{"compound": "tetragonal Ru4VNb3", "space_group": "P4/mmm", "system": "neutral Nb-site vacancy (v(Nb)) (12-fold site), 32-site supercell", "method": "HSEsol", "average DOS within approximately ±0.4 eV of the Fermi level [states/eV per atom]": 0.665}
{"compound": "AgCu2Al2", "space_group": "P4/mbm", "system": "neutral Al-on-Ag antisite, 40-atom cell", "method": "DFT (r2SCAN)", "average DOS within approximately ±0.4 eV of the Fermi level [states/eV per atom]": 0.272}
{"compound": "TaMoNiAl", "space_group": "F-43m", "method": "AM05", "remark": "doubtful: the average over energy may be far from the value at the Fermi level itself, and can even change the other way", "average DOS within approximately ±0.4 eV of the Fermi level [states/eV per atom]": 0.717}
{"compound": "YAuIn", "space_group": "P31m", "method": "hybrid DFT (HSE06)", "average DOS within approximately ±0.4 eV of the Fermi level [states/eV per atom]": 0.331}
{"compound": "Ti3Pt2PdZn2Al", "space_group": "Amm2", "system": "neutral Pt-on-Zn antisite, 27-atom cell", "method": "r2SCAN+SOC", "average DOS within approximately ±0.4 eV of the Fermi level [states/eV per atom]": 0.662}
{"compound": "monoclinic ordered PtNiGe1.25Si0.75", "space_group": "Cm", "system": "Co dopant on a Ni site (CoNi) (next to 3 Ge and 3 Si), sublattice concentration 1/8", "method": "AM05", "average DOS within approximately ±0.4 eV of the Fermi level [states/eV per atom]": 0.329}
{"compound": "trigonal IrAg2F6", "space_group": "P-31m", "method": "DFT (r2SCAN)", "average DOS within approximately ±0.4 eV of the Fermi level [states/eV per atom]": 0.486, "near-EF spin polarization [%]": -73.09, "largest local magnetic moment (spin contribution) [μB]": 0.531}
{"compound": "tetragonal Mo2TaB2", "space_group": "P4/mbm", "method": "DFT-LDA", "average DOS within approximately ±0.4 eV of the Fermi level [states/eV per atom]": 0.470}